Calculated properties

r2SCAN+D3(BJ)+SOC predicts that Li_Cd in monoclinic CdHg2STe2 [No. 8] (1 in 6) (remark: doubtful: it includes the strain energy of another functional's geometry) has a ΔE_sub of -0.54 eV.

LDA predicts that tetragonal YGeS [No. 129] (remark: doubtful: it includes the strain energy of another functional's geometry) has an E_f of -1.56 eV/atom.

TASK gives Nb_Ge in post-perovskite MgGeO3 (1 in 6) a net μ_spin per cell of 1 μB and a largest atomic spin magnetic moment of 0.765 μB.

HISS gives a (100)-oriented surface of monoclinic Hf2Zr3C5 [No. 12] (14.2 Å film) an electronic density of states near the Fermi level (within about 0.2 eV) of 0.279 states/eV per atom.

r2SCAN predicts that the (11-20) surface of KRhSe2 [R-3m] (7.7 Å film) has an E_vac − E_VBM of 3.79 eV.

PET-OMat-S (machine-learned potential) predicts that orthorhombic ZrAgInSn [No. 47] has a ZrAgIn2–ZrAgSn2 mixing energy (P4/mmm endmembers as reference) of -23.62 meV per atom.

SOGGA predicts that Zn_In (site 3 of 3) in tetragonal In3GaP2As2 [No. 115] (1 in 12) has a calculated largest spacing between adjacent energy levels near the Fermi level of 0.247 eV and a calculated HOMO-LUMO gap of 0.000 eV.

r2SCAN gives Ba4Al [I4/m] an electronic density of states near the Fermi level (within about 0.4 eV) of 1.005 states/eV per atom.

r2SCAN predicts that Bi substituting for Si in Ti2CSi [P63/mmc] (1 in 8) has a ΔE_sub of 1.43 eV.

r2SCAN+D3(BJ) predicts that rhombohedral LaF2I [No. 166] has a lattice constant a of 4.214 Å and a cell parameter along the c axis of 34.69 Å.

PBEsol gives a (100)-oriented surface of tetragonal ZrNiCuSi2 [No. 119] (7.4 Å film) a surface formation energy of 2.35 J/m^2.

rev-vdW-DF2 gives a neutral Pt vacancy (site 2 of 4) in Ca2Pt7CuP3 [I-4m2] (26-atom cell, from the pure elements) (remark: doubtful: it includes the strain energy of another functional's geometry) a defect formation enthalpy ΔH_f of 1.56 eV.

r2SCAN gives orthorhombic Hf4AlGeB2 [No. 38] an electronic density of states near the Fermi level (within about 0.4 eV) of 0.473 states/eV per atom.

HSE06 predicts that a neutral Al vacancy (site 2 of 2) in Ga4Al2PAs5 [R3] (48-atom cell) (remark: doubtful) has a net μ_spin per cell of 3 μB.

MACE-MPA-0 (machine-learned potential) gives tetragonal Sr2TaO4 [No. 139] a lowest zone-center optical phonon frequency (negative if imaginary) of 73.71 cm^-1.

DD-RSH-CAM gives neutral V_As (site 1 of 6) in monoclinic InAl3PAs3 [No. 6] (32-atom cell) a calculated largest spacing between adjacent energy levels near the Fermi level of 0.781 eV and a calculated HOMO-LUMO gap of 0.000 eV.

r2SCAN predicts that hexagonal Ti2Al [No. 194] has a lattice constant a of 4.543 Å and a cell parameter along the c axis of 5.523 Å.

HSE06 predicts that Ti_Si in AlB2-type YSi2 (1 in 24) has an electronic density of states near the Fermi level (within about 0.4 eV) of 0.434 states/eV per atom.

r2SCAN gives cubic Cs2TlMnCl6 [No. 225] a lattice constant a of 10.69 Å, a density of 4.008 g/cm3, a mean nearest-neighbour (NN) spacing of 2.745 Å and a minimum distance between any two atoms of 2.421 Å.

PBEsol predicts that a (11-20)-oriented surface of hexagonal Mg4Ir2GeSi [No. 187] (6.3 Å film) has a work function of 4.15 eV.

r2SCAN gives Pd_Ni in hexagonal LaNiP [No. 194] (1 in 12) an electronic density of states near the Fermi level (within about 0.4 eV) of 0.498 states/eV per atom.

SCAN+rVV10 predicts that Na_Ca in cubic SrCaGe [No. 216] (1 in 8) has a largest atomic spin magnetic moment of 0.083 μB.

optPBE-vdW gives Hf2Pt9Bi [P4/mmm] an electronic density of states near the Fermi level (within about 0.4 eV) of 0.438 states/eV per atom.

r2SCAN predicts that monoclinic La5P4Sb [No. 12] has an E_f of -1.74 eV/atom.

HISS predicts that neutral V_Ti (site 1 of 3) in rhombohedral Ti5Al2N3 [No. 166] (40-atom cell) has an electronic density of states near the Fermi level (within about 0.4 eV) of 0.316 states/eV per atom.

HSE12s predicts that Se_N in δ-WN (1 in 18) (remark: doubtful: the cells may differ in a second way, such as a distortion that only some of them made, so their differences needn't come from the stated change) has an electronic density of states near the Fermi level (within about 0.4 eV) of 0.353 states/eV per atom.

HSE06 gives monoclinic La3Sc3As2S [No. 8] (remark: doubtful: the cell and its end members may not have kept one structure) a Sc6As2S–La6As2S mixing energy (C2/m endmembers as reference) of 21.82 meV per atom.

r2SCAN-L predicts that Mo_V in trigonal NbVP [No. 157] (1 in 9) (remark: doubtful: it includes the strain energy of another functional's geometry) has a ΔE_sub of 0.54 eV.

r2SCAN gives a (100)-oriented surface of tetragonal BaIrRhP2 [No. 119] (3.9 Å film) an electronic density of states near the Fermi level (within about 0.2 eV) of 1.017 states/eV per atom.

r2SCAN+SOC predicts that neutral V_Li in O3-LiMoO2 (28-atom cell, from the pure elements) (remark: doubtful: a reported test of magnetic order or of stability may not show what is said of it) has a defect formation enthalpy ΔH_f of 1.70 eV.

sX-LDA gives a (10-10)-oriented surface of trigonal SrCa2O3 [No. 164] (12.0 Å film) a calculated energy band gap of 1.12 eV.

PBEsol gives a (001)-oriented surface of tetragonal Sc2Ti2CBi2 [No. 139] (22.3 Å film) an electronic density of states near the Fermi level (within about 0.2 eV) of 0.708 states/eV per atom.